Simulation summary

Compound	Space group	Case	Method	Result
MoReTe4	-	2D form	r2SCAN	density of states within about 0.2 eV of the Fermi level 0.316 states/eV per atom
In2TeP	Imma	at 8 GPa	PBEsol+D3(BJ)	density of states within about 0.2 eV of the Fermi level 0.180 states/eV per atom
SnSi2Ge3	P3m1	+1.6% [1-100] uniaxial strain	PBEsol	density of states within about 0.2 eV of the Fermi level 0.048 states/eV per atom; energy relative to the unstrained cell 1.959 meV/atom; uniaxial stress, positive in tension 1.723 GPa
ZrTi3N4	C2/m	-	TPSS	density of states within about 0.2 eV of the Fermi level 0.415 states/eV per atom
VZn4N4	P-43m	-	LAK	density of states within about 0.2 eV of the Fermi level 0.223 states/eV per atom; spin polarisation near the Fermi level 100 %; largest spin moment on one atom 1.076 μB
Ta2Zr	I4/mmm	-3% [001] uniaxial strain	rSCAN	density of states within about 0.2 eV of the Fermi level 1.268 states/eV per atom; mean Fermi velocity 3.735 10⁵ m/s
TaSi	Cmmm	-	r2SCAN	density of states within about 0.2 eV of the Fermi level 0.387 states/eV per atom; mean Fermi velocity 8.692 10⁵ m/s
rock-salt scandium monosulfide	Fm-3m	-	PW91	density of states within about 0.2 eV of the Fermi level 0.541 states/eV per atom; mean Fermi velocity 7.179 10⁵ m/s